{"formula": "Y3PdGa2", "sg": "P4/mmm", "xc": "HSE06", "min. optical phonon freq. at Γ (imag. as negative) [cm^-1]": 73.27}
{"formula": "Fe3CoNi2Zn2N2", "sg": "Fmmm", "xc": "r2SCAN+rVV10", "remark": "doubtful: the cell and its end members may not have kept one structure", "ΔE_mix vs. P4/mmm Fe2NiZnN and P4/mmm Co2NiZnN [meV per atom]": -3.838}
{"formula": "Bi4Sb2S3", "sg": "P-3m1", "case": "biaxially strained by +2.25% in the (0001) plane, cell otherwise fixed", "xc": "HSE06+D3", "remark": "without LO-TO splitting", "highest optical phonon frequency at Γ [cm^-1]": 218}
{"formula": "RuCu4Al3", "sg": "P3m1", "xc": "WC", "mean density of states in a window of roughly ±0.2 eV centred on EF [states/eV per atom]": 0.461}
{"formula": "Nb2MoO8", "sg": "P1", "case": "biaxially strained by +2.4% in the (001) plane, cell otherwise fixed", "xc": "r2SCAN", "min. optical phonon freq. at Γ (imag. as negative) [cm^-1]": 67.37, "mean high-frequency relative permittivity": 4.609, "static refractive index n(0) averaged over directions": 2.147}
{"formula": "Rb2LiMoF6", "sg": "Fm-3m", "case": "in the K2LiMoF6 lattice", "xc": "r2SCAN", "remark": "without LO-TO splitting", "highest optical phonon frequency at Γ [cm^-1]": 549}
{"formula": "LaAlSeS", "sg": "Pm", "xc": "HSE06", "theoretical VBM–CBM gap [eV]": 0.7}
{"formula": "K4SiGeP4", "sg": "I222", "xc": "SCAN+rVV10", "volume per atom [Å^3/atom]": 27}
{"formula": "In3Ga2AlP6", "sg": "P-4m2", "xc": "GFN1-xTB (tight binding)", "min. optical phonon freq. at Γ (imag. as negative) [cm^-1]": 45.44}
{"formula": "Ag2HgSnS3Se", "sg": "Cm", "xc": "PBEsol", "volume per atom [Å^3/atom]": 25}
{"formula": "ordered AlP0.75As0.25", "sg": "R3m", "case": "external pressure of 6 GPa", "xc": "PBEsol", "remark": "without LO-TO splitting", "highest optical phonon frequency at Γ [cm^-1]": 486}
{"formula": "InPS3Se", "sg": "P1", "case": "+3% [001] uniaxial strain", "xc": "PBEsol+D3", "theoretical VBM–CBM gap [eV]": 2.0}
{"formula": "Ba2Zn2AsSbF2", "sg": "P4mm", "xc": "r2SCAN", "ΔHf [eV/atom]": -2.1}
{"formula": "CdZn4S4Te", "sg": "R3m", "xc": "r2SCAN", "ΔHf [eV/atom]": -0.8}
{"formula": "BeZn4Se2Te3", "sg": "Cm", "case": "external pressure of 1 GPa", "xc": "PBEsol", "min. optical phonon freq. at Γ (imag. as negative) [cm^-1]": 45.55}
{"formula": "RbRhTe2", "sg": "R-3m", "xc": "PBEsol", "remark": "doubtful", "mean high-frequency relative permittivity": 17.04, "average κL at 300 K [W m-1 K-1]": 2.519, "lattice thermal conductivity perpendicular to the c axis at 300 K [W m-1 K-1]": 3.163, "c-axis κ_lat at 300 K [W m-1 K-1]": 1.229, "lattice thermal conductivity (κxx + κyy + κzz)/3 at 300 K with one isotope per element [W m-1 K-1]": 2.534, "static refractive index n(0) averaged over directions": 4.127}
{"formula": "CuAgCdSnS4", "sg": "I-4", "xc": "MS-PBEl", "volume per atom [Å^3/atom]": 23}
{"formula": "ordered Sc0.8Al0.2N", "sg": "Immm", "xc": "r2SCAN", "mh* (harmonic average over directions) [m₀]": 0.380, "G_Hill [GPa]": 164.2, "Hill-averaged Young's modulus [GPa]": 394.0, "Poisson's ratio νH in the Hill approximation": 0.200, "longitudinal sound velocity vl (polycrystalline) [km/s]": 10.18}
{"formula": "LiMg2AlO4", "sg": "I-42m", "xc": "r2SCAN", "remark": "doubtful", "mh* (harmonic average over directions) [m₀]": 3.674}
{"formula": "Ta2NbCN2", "sg": "Pm", "xc": "r2SCAN", "remark": "without LO-TO splitting", "highest optical phonon frequency at Γ [cm^-1]": 734}
{"formula": "Sr8RuPt3", "sg": "Pm-3m", "xc": "r2SCAN", "mean density of states in a window of roughly ±0.4 eV centred on EF [states/eV per atom]": 0.709, "G_Hill [GPa]": 14.39, "Hill-averaged Young's modulus [GPa]": 38.02, "single-crystal elastic constant C11 [GPa]": 83.02, "single-crystal elastic constant C12 [GPa]": 11.70, "single-crystal elastic constant C44 [GPa]": 7.00}
{"formula": "ordered YIn0.5Ga0.5N2", "sg": "Amm2", "xc": "PBEsol", "electron band mass [m₀]": 0.21}
{"formula": "NbW2RuN4", "sg": "P3m1", "xc": "r2SCAN", "ΔHf [eV/atom]": -0.4}
{"formula": "AgZn2AlSe4", "sg": "I-42m", "xc": "r2SCAN", "volume per atom [Å^3/atom]": 24}